Computed values

| formula | symmetry | system | functional | remark | result |
|---|---|---|---|---|---|
| TiNbAlC | #187 | +0.8% biaxial strain in the (0001) plane | DFT-LDA | - | electronic density of states near the Fermi level (within about 0.2 eV) 0.346 states/eV per atom; strain energy 2.003 meV/atom; avg. in-plane stress (+ = tension) 2.875 GPa |
| RuCoSi$_{2}$ | #4 | -3% biaxial strain in the (001) plane, other dimensions held | GGA-PBEsol | doubtful: the average over energy may be far from the value at the Fermi level itself, and can even change the other way | electronic density of states near the Fermi level (within about 0.2 eV) 0.711 states/eV per atom |